Computed values

At the r²SCAN level, the point defect V_{F}^0 in RbK2H2F [I4/mmm] (30 atoms per supercell) shows a calculated largest E_g near the Fermi energy of 2.541 eV and a calculated ε(lowest unoccupied) − ε(highest occupied) of 1.091 eV.
At the r²SCAN level, Y2Sc3SiTe5 [C2/m] shows an E_f of -1.40 eV/atom.
According to GGA-PBEsol, SrPdZnGe2 [I-4m2] (remark: without LO-TO splitting) has a top zone-centre optical mode of 208 cm⁻¹.
At the HSE level, the point defect Be_{B} in a sheet of UB2O6 (uranyl metaborate) (on 1 of 6 sublattice sites) shows an ionization energy of 9.09 eV.
According to r²SCAN, the point defect As_{Ta} in rock-salt tantalum monocarbide [Fm-3m] (on 1 of 27 sublattice sites) has a near-Fermi-level density of states (DOS, window half-width ≈ 0.4 eV) of 0.266 states/eV per atom.
At the GGA-PBEsol level, the (010) surface of NbVSb4 [Cm] (3.6 Å film) shows a near-Fermi-level density of states (DOS, window half-width ≈ 0.2 eV) of 0.799 states/eV per atom, a spin polarisation of the electronic states near the Fermi level of 20.50 % and a highest spin magnetic moment among all atomic sites of 1.420 Bohr magnetons.
At the HSE level, the point defect In_{Sn} in U2Fe2Sn [P4/mbm] (16.7% In doping) (remark: doubtful: the average over energy may be far from the value at the Fermi level itself, and can even change the other way) shows a near-Fermi-level density of states (DOS, window half-width ≈ 0.4 eV) of 0.566 states/eV per atom.
At the DFT-LDA level, V7Ge [I4/mmm] shows a near-Fermi-level density of states (DOS, window half-width ≈ 0.4 eV) of 1.281 states/eV per atom.
At the HSE level, Se substituting for P in NpP [Fm-3m] (25% Se) shows a net spin magnetic moment per cell of 14.93 Bohr magnetons and a highest spin magnetic moment among all atomic sites of 3.308 Bohr magnetons.
At the PET-MAD-S 1.6 (machine-learned potential) level, the (100) surface of ZrRuAl [Cmcm] (d_slab = 6.1 Å) shows a surface energy of 2.22 J m⁻².
According to rev-vdW-DF2, the (100) surface of W2RuNi [I4/mmm] (d_slab = 7.6 Å) has a work function of 4.84 eV.
At the GGA-PBEsol level, the (110) surface of WRh [P4/mmm] (9.7 Å film) shows a near-Fermi-level density of states (DOS, window half-width ≈ 0.2 eV) of 0.853 states/eV per atom.